First-principles data

WTl₂Se₄ in C222, no. 21; vdW-DF-cx; net magnetic moment μ 0.00 μB/atom
cubic Rb₂TeBr₆, Hᵢ; r2SCAN+rVV10, against HSE06's band edges; donor CTL below the CB minimum 0.93 eV; acceptor energy level EA measured from the top of the valence band 2.14 eV; distance of the deepest charge transition level from the closer band edge 0.93 eV
Cl|Si4|NC at +1% strain with 24.5×10¹² holes per cm²; Quantum ESPRESSO (PBE, charged gate); energy-gap Stark shift -27 meV
NbAlSr₂O₆ in Fm-3m, no. 225; r2SCAN+rVV10; crystallographic density Dx 5.54 g/cm³; formation energy with respect to competing phases -67 meV per atom; crystal binding energy relative to isolated atoms 6.52 eV per atom
Al₂CuPt₄Co in P4/mmm, no. 123; DFT-r2SCAN; E_f -0.70 eV per atom
Tl₂C₂O₅ in C2/c, no. 15; evGW0; calculated band gap Eg 5.54 eV
MnP-type WP; DFT-PBEsol; E_f -0.47 eV per atom
smithsonite (ZnCO₃); an optimally tuned hybrid with spin-orbit coupling; calculated band gap Eg 7.35 eV
RuO₂ in P4₂/mnm, no. 136; DFT-PBE; net magnetic moment μ 0.00 μB/atom
CsIrPtGe3 in P3m1, no spin; r2SCAN+rVV10; mean atomic volume 22.6 Å3/atom
RhPrGe₃ in I4mm, no. 107; DFT-r2SCAN; crystallographic density Dx 7.83 g/cm³; formation energy with respect to competing phases -21 meV per atom; total density of states (TDOS) at EF 0.31 per eV per atom
ordered Ga₁.₅Al₀.₅O₃ in R3, no. 146, F_O; a hydrogen-like model (on r2SCAN's band mass) (remark: a hydrogen-like estimate); impurity donor depth below the bottom of the conduction band with the HSE06 hybrid functional 0.02 eV; deepest defect level from the nearest band edge (HSE06) 0.02 eV
Tl₂C₂O₄ in P2₁/c, no. 14; r2SCAN+rVV10; net magnetic moment μ 0.00 μB/atom
Hf₂Si in I4/mcm, no. 140, (211) surface plane; DFT-r2SCAN; work function 4.16 eV
MoSi2-type PdZr₂; r2SCAN+rVV10; E_f -0.49 eV per atom
Sr3Pd2As2 in Immm, (001) surface; DFT-r2SCAN; work function 1.97 eV